Within r2SCAN, amorphous SiO2/largely crystalline HfO2 with an oxide layer of 75% Mo and 25% Pa (remark: a learned potential made the glass; the threshold shift missed its lab check) is found to have a Vth change of -0.326 V and an excess energy per cation over the crystalline oxide of -0.004 eV.
Within r2SCAN, an a-SiO2/largely crystalline HfO2 stack with a dipole layer of 75% Mo/25% Ti oxide (remark: a learned potential made the glass; the threshold shift missed its lab check) is found to have a Vth change of -0.393 V and an excess energy per cation over the crystalline oxide of -0.016 eV.
an a-SiO2/largely crystalline HfO2 stack with a dipole layer of 75% P/25% Ti oxide was studied in r2SCAN (remark: a learned potential made the glass), where its Vth change equals -0.419 V, its added thickness equals 3.597 Å and its excess energy per cation over the crystalline oxide equals -0.525 eV.
amorphous SiO2/largely crystalline HfO2 with a layer of La oxide was studied in r2SCAN (remark: a learned potential made the glass), where its Vth change equals -0.573 V.
an a-SiO2/largely crystalline HfO2 stack with a dipole layer of 50% Mo/50% Ta oxide was studied in r2SCAN (remark: a learned potential made the glass; the threshold shift missed its lab check), where its Vth change equals -0.384 V and its excess energy per cation over the crystalline oxide equals 0.056 eV.